Simulation summary

| crystal | system | theory | remark | length of the shortest indium–oxygen bond [Å] | largest bond length d(In–O) [Å] | In–O(ads) bond length [Å] |
|---|---|---|---|---|---|---|
| hydroxylated cubic bixbyite In₂O₃(111) (3.4 bridging OH/nm²) | surface In atom (bonded to 5 O, and to O of the adsorbate; 1.4 Å below the adsorbate-free surface's top heavy atom; one of 2 alike) beside the adsorbed product of the step OH* + MeOH → OMe* + H2O, θ = 0.56 nm⁻² | r²SCAN+rVV10 | the product may have lower forms | 2.16 | 2.29 | 2.27 |